MgO (Fm-3m), Nb on Mg's site, net spin 2 μB at charge +1 and 3 μB at charge 0 by HISS (remark: such values missed their lab check) → energy released on relaxing charge state +1 from the equilibrium geometry of charge state 0 to its own 1.29 eV, Huang–Rhys factor on the q = +1 potential energy surface, starting from the q = 0 structure 16, effective vibrational energy ħΩ of the charge +1 state along the +1/0 configuration coordinate 81 meV, energy released on relaxing charge state 0 from the equilibrium geometry of charge state +1 to its own 1.32 eV, Huang–Rhys factor on the q = 0 potential energy surface, starting from the q = +1 structure 16, effective vibrational energy ħΩ of the charge 0 state along the +1/0 configuration coordinate 79 meV
monoclinic HfO2 (P21/c), Ba on Hf's site next to F on O's site, on the O site with 3 Hf neighbours at a mean 2.08 Å, net spin 0 μB at charge +1 and 1 μB at charge 0 by HISS (remark: a lower electronic state was found; one charge is never the lowest (negative U); such values missed their lab check) → energy released on relaxing charge state +1 from the equilibrium geometry of charge state 0 to its own 2.80 eV, Huang–Rhys factor on the q = +1 potential energy surface, starting from the q = 0 structure 54, effective vibrational energy ħΩ of the charge +1 state along the +1/0 configuration coordinate 50 meV, energy released on relaxing charge state 0 from the equilibrium geometry of charge state +1 to its own 4.43 eV, Huang–Rhys factor on the q = 0 potential energy surface, starting from the q = +1 structure 130, effective vibrational energy ħΩ of the charge 0 state along the +1/0 configuration coordinate 32 meV
α-quartz GeO2 (P3_121), V_{Ge} center, total spin moment of 1 μB in the -3 charge state and 0 μB in the -4 charge state by DFT-r2SCAN (remark: one charge is never the lowest (negative U); an unsure charge correction; such values missed their lab check) → energy released on relaxing charge state -4 from the equilibrium geometry of charge state -3 to its own 1.39 eV
bixbyite In2O3 (Ia-3), Ir_{In} center, In site type: 6 × O at mean 2.18 Å, spin polarization 3 μB at q = +3 and 2 μB at q = +2 by DFT-r2SCAN (remark: one charge would lose its carrier to a band; such values missed their lab check) → energy released on relaxing charge state +3 from the equilibrium geometry of charge state +2 to its own 0.52 eV, Huang–Rhys factor on the q = +3 potential energy surface, starting from the q = +2 structure 12, effective vibrational energy ħΩ of the charge +3 state along the +3/+2 configuration coordinate 34 meV, energy released on relaxing charge state +2 from the equilibrium geometry of charge state +3 to its own 0.54 eV, Huang–Rhys factor on the q = +2 potential energy surface, starting from the q = +3 structure 12, effective vibrational energy ħΩ of the charge +2 state along the +3/+2 configuration coordinate 37 meV
4H-SiC (P63mc), Cl on C's site next to interstitial F, on the hexagonal site of C, net spin 1 μB at charge +1 and 0 μB at charge 0 by DFT-HSE06 (remark: such values missed their lab check) → energy released on relaxing charge state +1 from the equilibrium geometry of charge state 0 to its own 0.42 eV, Huang–Rhys factor on the q = +1 potential energy surface, starting from the q = 0 structure 7.1, effective vibrational energy ħΩ of the charge +1 state along the +1/0 configuration coordinate 52 meV, energy released on relaxing charge state 0 from the equilibrium geometry of charge state +1 to its own 0.27 eV, Huang–Rhys factor on the q = 0 potential energy surface, starting from the q = +1 structure 4.4, effective vibrational energy ħΩ of the charge 0 state along the +1/0 configuration coordinate 50 meV
wurtzite GaN (P63mc), S on N's site next to a vacancy of N, net spin 0 μB at charge +2 and 1 μB at charge +1 by DD-r²SCAN (remark: the pair isn't bound at some charges; such values missed their lab check) → energy released on relaxing charge state +2 from the equilibrium geometry of charge state +1 to its own 0.79 eV, Huang–Rhys factor on the q = +2 potential energy surface, starting from the q = +1 structure 30, effective vibrational energy ħΩ of the charge +2 state along the +2/+1 configuration coordinate 23 meV, energy released on relaxing charge state +1 from the equilibrium geometry of charge state +2 to its own 0.75 eV, Huang–Rhys factor on the q = +1 potential energy surface, starting from the q = +2 structure 28, effective vibrational energy ħΩ of the charge +1 state along the +2/+1 configuration coordinate 23 meV
sapphire (Al2O3), C_{O} center, μ_tot(q = -1) = 1 μB, μ_tot(q = -2) = 0 μB, q = -1 in a metastable atomic configuration by DD-r²SCAN (remark: such values missed their lab check) → energy released on relaxing charge state -1 from the equilibrium geometry of charge state -2 to its own 1.48 eV, Huang–Rhys factor on the q = -1 potential energy surface, starting from the q = -2 structure 22, effective vibrational energy ħΩ of the charge -1 state along the -1/-2 configuration coordinate 59 meV, energy released on relaxing charge state -2 from the equilibrium geometry of charge state -1 to its own 1.50 eV, Huang–Rhys factor on the q = -2 potential energy surface, starting from the q = -1 structure 22, effective vibrational energy ħΩ of the charge -2 state along the -1/-2 configuration coordinate 60 meV
2H-MoS2, H_{i} center, total spin moment of 0 μB in the +1 charge state and 1 μB in the 0 charge state by HISS (remark: such values missed their lab check) → energy released on relaxing charge state +1 from the equilibrium geometry of charge state 0 to its own 0.80 eV, energy released on relaxing charge state 0 from the equilibrium geometry of charge state +1 to its own 0.22 eV
zincblende InP, Tc_{In} center, total spin moment of 2 μB in the +2 charge state and 1 μB in the +1 charge state by DFT-r2SCAN (remark: one charge would lose its carrier to a band; such values missed their lab check) → energy released on relaxing charge state +2 from the equilibrium geometry of charge state +1 to its own 0.08 eV, Huang–Rhys factor on the q = +2 potential energy surface, starting from the q = +1 structure 4.0, effective vibrational energy ħΩ of the charge +2 state along the +2/+1 configuration coordinate 17 meV, energy released on relaxing charge state +1 from the equilibrium geometry of charge state +2 to its own 0.09 eV, Huang–Rhys factor on the q = +1 potential energy surface, starting from the q = +2 structure 4.1, effective vibrational energy ħΩ of the charge +1 state along the +2/+1 configuration coordinate 18 meV
α-quartz SiO2 (P3_221), Zr_{Si}–Zr_{Si}, total spin moment of 1 μB in the +1 charge state and 0 μB in the 0 charge state by DD-r²SCAN (remark: it has rearranged away from the named sites; the pair isn't bound at some charges; such values missed their lab check) → energy released on relaxing charge state +1 from the equilibrium geometry of charge state 0 to its own 2.26 eV, energy released on relaxing charge state 0 from the equilibrium geometry of charge state +1 to its own 2.40 eV
diamond-cubic Ge, Rh_{Ge} center by DFT-HSE06 (remark: an unsure finite-size correction; unreliable, as a larger cell changes the relaxation energy greatly; this method missed its lab check on levels) → Franck–Condon relaxation energy on electron trapping by the 0 charge state 0.31 eV
ZnTe (F-43m), vacancy of Zn, net spin 0 μB at charge 0 and 1 μB at charge -1 by DD-r²SCAN (remark: the spin is unsure; from an extrapolated curve; such values missed their lab check) → energy released on relaxing charge state 0 from the equilibrium geometry of charge state -1 to its own 0.88 eV
monoclinic Ga2O3, P_{O} center, 3-coordinate O site, mean O–Ga bond length 1.91 Å, spin-only moments 0 μB (charge +3) and 1 μB (charge +2), charge +3 in a higher-lying local minimum by HISS (remark: it has rearranged away from the named sites; one charge is never the lowest (negative U); from an extrapolated curve; such values missed their lab check) → energy released on relaxing charge state +2 from the equilibrium geometry of charge state +3 to its own 2.28 eV
beta-Si3N4 (P6_3/m), V_{N}–P_{Si}, N site type: 3 × Si at mean 1.74 Å, spin polarization 1 μB at q = -1 and 0 μB at q = -2 by DFT-HSE06 (remark: one charge is never the lowest (negative U); such values missed their lab check) → energy released on relaxing charge state -1 from the equilibrium geometry of charge state -2 to its own 1.43 eV, Huang–Rhys factor on the q = -1 potential energy surface, starting from the q = -2 structure 24, effective vibrational energy ħΩ of the charge -1 state along the -1/-2 configuration coordinate 54 meV, energy released on relaxing charge state -2 from the equilibrium geometry of charge state -1 to its own 1.29 eV, Huang–Rhys factor on the q = -2 potential energy surface, starting from the q = -1 structure 26, effective vibrational energy ħΩ of the charge -2 state along the -1/-2 configuration coordinate 44 meV
w-AlN, Mo_{Al} center, total spin moment of 2 μB in the +1 charge state and 1 μB in the 0 charge state by DFT-r2SCAN (remark: the spin is unsure; such values missed their lab check) → energy released on relaxing charge state +1 from the equilibrium geometry of charge state 0 to its own 0.72 eV, Huang–Rhys factor on the q = +1 potential energy surface, starting from the q = 0 structure 17, effective vibrational energy ħΩ of the charge +1 state along the +1/0 configuration coordinate 35 meV, energy released on relaxing charge state 0 from the equilibrium geometry of charge state +1 to its own 0.71 eV, Huang–Rhys factor on the q = 0 potential energy surface, starting from the q = +1 structure 16, effective vibrational energy ħΩ of the charge 0 state along the +1/0 configuration coordinate 35 meV
diamond cubic Si, Tc_{Si} center, total spin moment of 1 μB in the 0 charge state and 0 μB in the -1 charge state by HISS (remark: such values missed their lab check) → energy released on relaxing charge state 0 from the equilibrium geometry of charge state -1 to its own 0.07 eV, Huang–Rhys factor on the q = 0 potential energy surface, starting from the q = -1 structure 1.9, effective vibrational energy ħΩ of the charge 0 state along the 0/-1 configuration coordinate 38 meV, energy released on relaxing charge state -1 from the equilibrium geometry of charge state 0 to its own 0.07 eV, Huang–Rhys factor on the q = -1 potential energy surface, starting from the q = 0 structure 1.8, effective vibrational energy ħΩ of the charge -1 state along the 0/-1 configuration coordinate 39 meV